When monoclinic KCe₂Ag₃S₆ in C2/m, No. 12 is calculated with r2SCAN+rVV10, the volume per atom is 23.4 Å^3/atom.

When monoclinic SrPt₂Sn₂ in C2/m, No. 12 is calculated with r2SCAN, the avg. Bader vol. (Sr) is 19.7 Å3, the avg. Bader vol. (Pt) is 26.4 Å3 and the avg. Bader vol. (Sn) is 23.8 Å3.